Calculated properties

Ca2Pt3Sb (R-3m, No. 166) was studied in DFT (r2SCAN), where its D(EF) equals 0.35 per eV per atom.
Hf5Fe4In (P4/mmm, No. 123) was studied in DFT (r2SCAN), where its D(EF) equals 0.47 per eV per atom.
Within DFT (r2SCAN), Ni2RhIr2 (C2/m) is found to have a D(EF) of 1.09 per eV per atom.
Y5ScIr6 (Cmmm, No. 65) was studied in DFT (r2SCAN), where its D(EF) equals 0.30 per eV per atom.